Simulation summary

Au2IrY3Zn3 (P-62m, No. 189) by DFT (r2SCAN) → K0 97 GPa
Ni6TeY12 (Im-3, No. 204) by DFT (r2SCAN) → interband imaginary permittivity ε″ at 3 eV 12, interband imaginary permittivity ε″ at 5 eV 5.4